solid Tb(C5Me5)2(allyl), molecular crystal, space group I-4, 4 formula units per primitive cell; PBE0-D4//rev-vdW-DF2 (remark: the same calculation in rev-vdW-DF2 missed its lab check on differences between like compounds); static energy of sublimation ΔE_sub, phonons and molecular vibrations excluded 106.3 kJ mol⁻¹; heat of sublimation at 298 K (approximated as static energy − 2RT) 101.3 kJ mol⁻¹; change in D4 dispersion energy on sublimation (static, gas minus crystal) 121.3 kJ mol⁻¹
gaseous Pt(OH)(hfac)⁺, doublet, cation of: (hexafluoroacetylacetonato)(hydroxo)platinum; ωB97X-D3(BJ); shortest distance from the central platinum atom to a ligand oxygen atom 1.845 Å; longest center-to-ligand Pt–O distance 1.943 Å; min ∠O-Pt-O 94 deg; widest O–Pt–O angle 171 deg
wurtzite gallium nitride, defect pair of a substitutional indium impurity at the gallium site and the gallium vacancy, charge -1, spin 1, about Cs symmetry, nucleus: Ga with 4 N at 1.87 to 1.97 Å, 3.86 Å from the atom with the most spin; hybrid DFT (HSE06) (remark: the isotropic part lacks core polarization); isotropic hyperfine parameter a(⁶⁹Ga) -4.48 MHz; ⁶⁹Ga anisotropic hyperfine parameter b (A∥ = a + 2b) 0.19 MHz
•Si≡O3 defect near the SiO2/Si(110) interface, 4.3 Å into the amorphous SiO2 from interface 2, total charge 0, reaction: Si-H + H′2 → Si-H′ + HH′; r2SCAN+rVV10 + transition-state theory with a kT/h prefactor (remark: one path at one site in one model; the same calculation in HSE06 missed its lab check); log10(k_forward [s⁻¹]), ZPE included, at 125 °C -17.8; log10(k_forward [s⁻¹]), ZPE included, at 400 °C -5.0; common logarithm of the zero-point-corrected back-reaction rate in s⁻¹ at 125 °C -18.9; common logarithm of the zero-point-corrected back-reaction rate in s⁻¹ at 400 °C -5.7
a-GaZnO (Ga:Zn = 1:2), O atom (bonded to 3 Zn; 2.80 Å from the defect) at interstitial H (charge -1; as a hydroxyl; nearest metals Zn at 2.4 Å, Zn at 2.5 Å, Ga at 2.6 Å, Zn at 2.7 Å and Ga at 3.2 Å); DFT (r2SCAN) (remark: such values missed their lab check; a learned potential made the glass; the structure isn't a minimum in HSE06; metals trap two of the electrons, and in HSE06 such forms are almost never as stable as charge +1; includes a lasting rearrangement of the glass); NQCC C_Q for ¹⁷O 4.44 MHz; η (EFG) 0.21
gaseous Sr(O2CH)2, name: bis(formato)strontium; binary-encounter-Bethe (BEB) theory on G0W0 levels//ωB97X-D3(BJ) (remark: this method missed its lab check); maximum total electron ionization cross section σ_max 13.2 Å²
amorphous phase of Ru50Ti50, melt-quenched; DFT (PBEsol) (remark: a learned potential made the glass); dens. 8.33 g cm⁻³
an N vacancy with added F near the interface of SiO2 on GaN(1-100), 0.5 Å into the GaN from interface 1; DFT (r2SCAN) (remark: one site in one model; a metastable level in HSE06; the same calculation in HSE06 missed its lab check); +2/+1 CTL relative to the GaN VBM 1.27 eV; +1/0 CTL relative to the GaN VBM 1.07 eV
a-Al2O3/(-201) β-Ga2O3 heterostructure, O atom (bonded to 3 Al at 1.73 to 2.15 Å; 4.5 Å from the defect's centre; 3.4 Å into the amorphous Al2O3 from the interface) at an O vacancy (charge 0; 2.6 Å into the amorphous Al2O3 from the interface) in a stack; PBEsol ΔSCF on HSE06 geometries (remark: atoms' shifts narrowly missed their lab check; one small model of the interface; the glass has partly ordered; includes this model's interface dipole); core-level O 1s binding-energy shift relative to the mean line inside the β-Ga2O3 without the defect -0.06 eV; initial-state part of the O 1s shift (relative to the mean line inside the β-Ga2O3 without the defect) -0.91 eV; final-state (screening) part of the O 1s shift (relative to the mean line inside the β-Ga2O3 without the defect) 0.85 eV
beta-gallium oxide in C2/m, monoclinic, substitutional phosphorus impurity at the oxygen site, on the O site with 4 Ga neighbours at a mean 2.01 Å, and after taking an electron on the O site with 3 Ga neighbours at a mean 1.87 Å, net spin 0 μB at charge +7 and 1 μB at charge +6; DFT (r2SCAN) (remark: it has rearranged away from the named sites; the same atoms are lower as another defect; one charge is never the lowest (negative U); an unsure charge correction; one vibration describes it poorly; such values missed their lab check); Huang–Rhys factor S for relaxation in charge state +7 from the geometry of charge state +6 64; effective phonon energy ħΩ in charge state +7, along the +7/+6 configuration coordinate 31 meV; effective phonon energy ħΩ in charge state +6, along the +7/+6 configuration coordinate 28 meV
amorphous indium gallium zinc oxide with an atomic ratio of In:Ga:Zn = 2:1:3, In atom (bonded to 5 O; to 6 O without the defect; 2.63 Å from the defect) at an O vacancy holding one H (charge +1; as H on metal; the missing O was bonded to 3 In; nearest metals In at 2.1 Å, In at 2.2 Å, In at 2.6 Å, Ga at 2.7 Å and Ga at 3.2 Å); DFT (r2SCAN) (remark: not checked against measurements; a learned potential made the glass; without the cell's charged background, about 0.2 eV higher per unit of positive charge; with the core hole its sign may differ); initial-state In 1s core-level binding energy shift relative to the In average in the defect-free film 0.12 eV; In 1s binding energy shift in the initial-state approximation, relative to the same atom without the defect 0.27 eV
tetragonal rutile tin dioxide, substitutional calcium impurity at the tin site, charge +1, spin 3/2, about Cs symmetry, nucleus: Sn with 6 O at 1.98 to 2.13 Å, 2.13 Å from the atom with the most spin; r2SCAN on HSE06 geometries (remark: the ground state is unsure); Voronoi spin population of the atom -0.008 electrons
wurtzite AlN in P63mc, Ga on Al's site next to Li on Al's site, charge -1, spin 1/2, about Cs symmetry, nucleus: Ga with 4 N at 1.92 to 1.97 Å, part of the defect, 1.93 Å from the atom with the most spin; r2SCAN on HSE06 geometries; e²qQ/h for ⁶⁹Ga 17.4 MHz; Voronoi spin population of the atom -0.007 electrons
Ni2Al3 in P-3m1, trigonal, substitutional chromium impurity at the nickel site, rich limits set by the pure elements or spontaneous vacancies, ignoring other compounds; RPBE on r2SCAN geometries (remark: not checked against measurements); Cr impurity formation energy in the Ni-rich limit, referenced to bulk Cr 2.32 eV; Cr impurity formation energy in the Al-rich limit, referenced to bulk Cr 0.83 eV
ordered PbZr0.5Ti0.5O3 in R3m, rhombohedral, interstitial cobalt atom; r2SCAN with HSE06 band edges (remark: a lower state may be missing; less sure for a partly filled d or f shell; the host's gap is unsure); (5+/3+) transition level above the valence band 0.57 eV; (5+/3+) transition level below the conduction band 3.31 eV; (3+/2+) triple donor level above the valence band 1.39 eV; (3+/2+) triple donor level below the conduction band 2.49 eV; (2+/+) double donor level above the valence band 2.38 eV; (2+/+) double donor level below the conduction band 1.50 eV
luzonite Ga0.75Al0.25As in P-43m, cubic, substitutional silicon impurity at the arsenic site, an ordered alloy; DD-RSH-CAM; shortest Si–Ga separation, defect charge 0 2.39 Å; magnitude of the Si displacement from its lattice site for defect charge 0 0.06 Å
reconstructed hydroxylated tetragonal SrTiO3(001) with SrO termination, μ2-OH bridging two Sr plus lattice OH, after substitution of 0.8 OH/nm² by Cl, 1.21 nm² cell; RPBE//r2SCAN+rVV10; vacuum level shift relative to the unmodified surface, referenced to the electrostatic potential deep in the slab 0.71 eV
(2×1)-reconstructed Si0.5Ge0.5(100) surface with one H bonded to each dimer atom and 3.3 HF per nm² added afterward, recoil ejection of H from the surface, kick along the outward normal to the H atom, which has 1 H-Ge bond to the surface and lies 1.79 Å below the highest atom, 1.22 nm² cell at 0 K, one trajectory after a recoil of 3.356 eV; r2SCAN molecular dynamics; normal translational energy En of H at time 2.25 fs 2.30 eV; normal translational energy En of H at time 5.28 fs 0.97 eV; normal translational energy En of H at time 9.82 fs 0.44 eV; normal translational energy En of H at time 16.24 fs 0.22 eV; normal translational energy En of H at time 24.46 fs 0.14 eV
wurtzite zinc oxide in P63mc, hexagonal, substitutional arsenic impurity at the zinc site, net spin 0 μB at charge +3 and 1 μB at charge +2; hybrid DFT (HSE06) (remark: one charge is never the lowest (negative U); such barriers missed their lab check, and real ones can be far lower); Eb,p (classical, CC diagram, q = +2 before capture) 0.06 eV
reaction Cu(hfac)(cod)* → Cu(cod)* + hfac* on Al-terminated θ-CuAl2(001) precovered with 15.9 Al per nm², 1.83 nm² cell, cod: 1,5-cyclooctadiene, hfac: hexafluoroacetylacetonate; r2SCAN+rVV10//rev-vdW-DF2 (remark: the same calculation in rev-vdW-DF2 missed its lab check on clean surfaces' barriers; the surface itself rearranges; the saddle has no imaginary mode on a rigid slab); transition-state energy relative to the adsorbed reactant 0.16 eV
Rh_4/m-ZrO2(-111) (clean surface), unreacted with the surface; rev-vdW-DF2 (remark: the same calculation in r2SCAN+rVV10 missed its lab check); energy of the non-flat (heaped or upright) geometry referenced to the flat-lying geometry -0.67 eV
SnSSe (S-Sn-Se from the bottom) on ZrS2 bilayer with both layers on AbC sites, sites lettered from the bottom, anions in capitals, strained to a common lattice; optB86b-vdW (remark: not checked against measurements); potential step ΔV (upper minus lower vacuum) 270.7 mV; interlayer shear mode frequency in the rigid-layer approximation 19.5 cm^-1; rigid-layer compressional mode frequency 35.3 cm^-1
aqueous half-reaction [GeCl(OH)3] + 2 e⁻ ⇌ [GeOCl(OH)]²⁻ + H2O; ωB97M-V/SMD//B3LYP-D4 with 12 explicit outer waters plus a DLPNO-CCSD(T) correction found without them (remark: the method's mean absolute error on like measurements is 0.08 V); standard reduction potential vs. SHE -0.74 V
β-Si3N4(0001) with surface densities of 6.0 nm⁻² for NH2 and 6.0 nm⁻² for NH, band of the antisymmetric Si-N stretch of NH bonded to two Si (one mode per cell) at the reacting site before the step Ru(dmbd)(CO)3 → Ru(dmbd)(CO)2* + CO (dmbd = 2,3-dimethylbutadiene), 1.5 nm² cell; DFT (PBEsol); average bond length for the stretching mode 1.718 Å
ordered Hf0.5Zr0.5O2 in Pc, monoclinic, defect pair of a substitutional strontium impurity at the hafnium site and a substitutional tantalum impurity at the hafnium site, polar orthorhombic phase, Hf and Zr in alternate (001) planes, charge -1, atom: Sr with 8 O at 2.26 to 3.08 Å, part of the defect; r2SCAN ΔSCF (remark: such values missed their lab check, which had only other elements); Sr 3d BE shift referenced to the strontium-on-hafnium defect with charge -2 0.22 eV; initial-state Sr 3d binding-energy shift with respect to the Sr_Hf defect with charge -2 0.22 eV; core-hole screening contribution to the Sr 3d binding-energy shift with respect to substitutional Sr_Hf with charge -2 0.00 eV
o-hafnium oxide in Pca21, orthorhombic, defect pair of a substitutional silicon impurity at the hafnium site and interstitial oxygen, charge -1, spin 1/2, about C1 symmetry, nucleus: O with 1 Si at 1.76 Å, 1 O at 1.98 Å and 2 Hf at 2.13 to 2.26 Å, part of the defect and with the most spin; r2SCAN on HSE06 geometries (remark: this charge is never the stable one; the electron may be partly the host's own); Voronoi spin population of the atom 0.468 electrons
C-type yttrium oxide, defect pair of a substitutional hafnium impurity at the yttrium site and a substitutional nitrogen impurity at the oxygen site, charge +1, spin 1/2, on the Y site with 6 O at a mean 2.28 Å, about C1 symmetry, nucleus: O with 1 Hf at 2.17 Å and 3 Y at 2.30 to 2.33 Å, 2.77 Å from the atom with the most spin; hybrid DFT (HSE06); ¹⁷O principal hyperfine coupling constant (smallest in magnitude) -3.24 MHz; ¹⁷O principal hyperfine coupling constant (middle by magnitude) -3.34 MHz; largest-magnitude principal value of the ¹⁷O hyperfine tensor -23.0 MHz; core spin-polarisation contribution to A_iso(¹⁷O) 5.26 MHz
gaseous TaFCl, name: chlorofluorotantalum; binary-encounter-Bethe (BEB) theory on Hartree-Fock orbitals with an ωB97M-V threshold (remark: not checked against measurements; a ground state's spin is unsure); k_ion (Maxwellian electrons, kBT = 2 eV) 4.9e-16 m³/s
a-InGaO (In:Ga = 3:1), O atom (bonded to 3 In; to 3 In and 1 Ga without the defect; 2.95 Å from the defect) at an O vacancy holding one H (charge +1; as H on metal; the missing O was bonded to 4 In; nearest metals In at 2.2 Å, In at 2.4 Å, In at 2.6 Å, In at 2.7 Å and Ga at 2.9 Å); DFT (r2SCAN) (remark: not checked against measurements; a learned potential made the glass; without the cell's charged background, about 0.2 eV higher per unit of positive charge; with the core hole its sign may differ); initial-state O 1s core-level binding energy shift relative to the O average in the defect-free film -0.59 eV; O 1s binding energy shift in the initial-state approximation, relative to the same atom without the defect -0.14 eV
diamond (carbon), substitutional magnesium impurity, neutral, 2 unpaired electrons; HSE06 (partly with r2SCAN force constants) + T-matrix and Boltzmann transport (remark: the same calculation in r2SCAN missed its lab check; leaves out scattering by the defect's spin or reorientation; rough, as it's largely extrapolated to long waves; rough, as its spin state depends on the k-points; rough, as a distortion around the defect is nearly unstable); lattice thermal conductivity at 300 K for a defect concentration of 1 × 10²¹ cm⁻³ 70.0 W/(m·K)
N penetration into stepped Ru(10-15), 1.0 N atoms/nm², from its most stable site on the surface to that up to 2.15 Å deep; RPBE on rescaled rev-vdW-DF2 geometries (remark: the same calculation in rev-vdW-DF2 missed its lab check); overall classical barrier height (ZPE excluded) 1.70 eV
rutile (titanium dioxide), defect pair of a substitutional aluminum impurity at the titanium site and a substitutional fluorine impurity at the oxygen site, charge -1, spin 1/2, about C1 symmetry, nucleus: Ti with 6 O at 1.88 to 2.06 Å, 2.89 Å from the atom with the most spin; DD-PBE0 on HSE06 geometries (remark: hardly checked against measurements for such a metal; much of the isotropic part may be the PAW potential's error; the orbital term is left out, and may be large); ⁴⁷Ti isotropic hyperfine coupling constant 2.42 MHz